Simulation summary

When interstitial cobalt in ordered Hf0.5Zr0.5O2 (space group #65) is calculated with DFT-HSE06 (remark: a lower state may be missing; a charge may not be stable; a further charge may be stable; this method missed its lab check), the highest stable charge state is 4 e.

When platinum on the antimony site in antimonselite (Sb2Se3) (4c Wyckoff site, 6 Se neighbors, mean distance 2.95 Å) is calculated with DD-RSH-CAM (remark: a charge may not be stable), the highest stable charge state is 3 e and the lowest stable net charge is -3 e.

When bismuth on the molybdenum site in 2H-MoTe2 is calculated with DFT-HSE06 (remark: this method missed its lab check), the highest stable charge state is 1 e and the lowest stable net charge is -2 e.

When lead on the aluminum site in cubic ordered AlSb0.125As0.875 (space group #216) (ordered alloy, 16e site, 4 As neighbours at a mean 2.48 Å) is calculated with DFT-HSE06 (remark: this method missed its lab check), the highest stable charge state is 1 e.